First-principles data

We ran DFT-r2SCAN on SrNi2As2O8 [R-3] and found that its magnetic moment is 0.00 μB per atom.

We ran PBE+D3(BJ) on ordered NbMoS0.5Se3.5 [P3m1] (-0.5% (0001) biaxial strain) and found that its lattice constant a is 3.319 Å, its lattice constant c is 25.10 Å, its density is 6.677 g/cm³, its mean distance to the nearest neighbour is 2.536 Å, its shortest distance from Mo to its first shell of neighbours is 2.534 Å and its longest distance from Mo to its first shell of neighbours is 2.536 Å.